DFT results

When ordered Mg0.5Hg0.5Te (P-4m2, No. 115) is calculated with r²SCAN+rVV10, the mean atomic volume is 34.0 Å3/atom.

When Zn2SiSe4 (I-4) is calculated with G0W0 from r²SCAN (with r²SCAN's spin-orbit coupling added), the minimum vertical band gap from one-shot GW with spin-orbit coupling is 3.15 eV and the lowest direct bandgap relative to the fundamental bandgap (one-shot GW with spin-orbit interaction) is 0.00 eV.

When Nb2Co3Ge (P63/mmc, No. 194) is calculated with r2SCAN meta-GGA, the maximum on-site magnetic moment is 1.88 Bohr magnetons, the μ_0M_s is 0.91 T, the spin polarization ratio at the Fermi energy (absolute value) is 17 % and the energy of the lowest non-ferromagnetic order relative to the ferromagnetic state is 44 meV per magnetic atom.

We ran DFT (PBEsol) on a dilute Ru solute in MgZr6Sn (P-6m2) and found that its ΔH_sol(Ru) is 0.51 eV, its enthalpy of solution of Ru at saturation is 1.79 eV and its ΔV per Ru atom is -11.2 Å^3.

When the lithium interstitial (Li_i) in BiSb3Te6 (R-3m, No. 166) is calculated with a hydrogen-like model (on r²SCAN+rVV10's band mass) (remark: a hydrogen-like estimate), the donor ionization energy is 0.00 eV and the min(E_T − E_V, E_C − E_T) for the deepest defect level is 0.00 eV.

We ran r2SCAN meta-GGA on Sc6Pd7Al16 (Fm-3m, No. 225) and found that its shear elastic modulus is 69 GPa and its Young's modulus is 175 GPa.

When the (116) surface of ScMn2B2 (I4/mmm) is calculated with r2SCAN meta-GGA, the work function Φ is 3.90 eV.

When Mg16Sn8Ge8SbP31 (P1, No. 1) is calculated with r²SCANh, the net spin moment is 0.00 μB/atom.

When the (116) surface of Sr2Pt7ZnP3 (I-4m2, No. 119) is calculated with r2SCAN meta-GGA, the surface energy per unit area is 0.99 J/m2.

We ran r2SCAN meta-GGA on Sc5Si4 (Pnma) and found that its formation energy per atom is -0.82 eV per atom.

We ran r2SCAN meta-GGA on LiNi3O4 (P-1, No. 2) (remark: the magnetic order is undecided) and found that its net spin moment is 0.12 μB/atom.

When AgCd2InS4 (Pmn21, No. 31) is calculated with HSE06+D3, the formation energy per atom is -0.64 eV per atom.

When CdGe15Si16S48 (P1, No. 1) is calculated with r²SCAN+D4, the shear elastic modulus is 13 GPa and the Young's modulus is 32 GPa.

When Rb2NaInBr6 (Fm-3m, No. 225) is calculated with r²SCAN+rVV10, the theoretical density is 3.98 g/cm³, the formation energy with respect to competing phases is 20 meV atom⁻¹ and the energy of cohesion is 3.01 eV per atom.

When Sc6FeSb2 (P-62m, No. 189) is calculated with r2SCAN meta-GGA, the maximum on-site magnetic moment is 2.38 Bohr magnetons, the μ_0M_s is 0.05 T, the spin polarization ratio at the Fermi energy (absolute value) is 56 % and the energy of the lowest non-ferromagnetic order relative to the ferromagnetic state is 6 meV per magnetic atom.

When Ta36Al12SiC11 (P2/m) (no spin) is calculated with r2SCAN meta-GGA, the formation energy per atom is -0.46 eV per atom.